Formula & Space group & Method & Hole mass (harmonic mean over directions) [m_e] & Shear modulus (Hill average) [GPa] & Young's modulus (Hill average) [GPa] & Poisson's ratio (Hill average) & Longitudinal speed of sound in a polycrystal [km/s] \\
\hline
monoclinic LiMgCl$_2$Br & P2$_1$/m, No. 11 & rVV10 & 2.992 & 11.67 & 29.66 & 0.271 & 3.698 \\